First-principles data

PBEsol run on Hf2CrRh [P4/mmm], (110) surface, 6.8 Å film finished: density of states within about 0.2 eV of the Fermi level = 0.873 states/eV per atom, spin polarisation near the Fermi level = -35.91 %, largest spin moment on one atom = 2.536 μB
rVV10 run on SrMgBiI [R-3m] finished: mean electron mass = 0.14 m_e
HSE06 run on La4Cs4Se3STe4 [R3m] finished: calculated band gap = 2.36 eV
r2SCAN+D3(BJ) run on orthorhombic cesium telluride (Cs2Te3) [#36] finished: calculated widest gap near the Fermi level = 0.774 eV, calculated gap between filled and empty levels = 0.774 eV
HLE17 run on Mg6InAl [P4/mmm], neutral In vacancy, 32-atom cell finished: density of states within about 0.4 eV of the Fermi level = 0.399 states/eV per atom
r2SCAN+SOC run on monoclinic Sc6PTe3Se2 [#12], substitutional yttrium impurity at the scandium site (site 2 of 2), 1 in every 18 substituted (remark: doubtful: it includes the strain energy of another functional's geometry) finished: substitution energy = -0.30 eV
PET-OMat-S (machine-learned potential) run on Ir3Ni [P4/mmm] finished: bulk modulus = 294 GPa
r²SCAN run on hexagonal Ba-Pd-Ga compound BaPd2Ga [#194] finished: lattice constant a = 4.426 Å, lattice constant c = 11.17 Å, density = 7.361 g/cm³, mean distance to the nearest neighbour = 2.772 Å, shortest distance between two atoms = 2.602 Å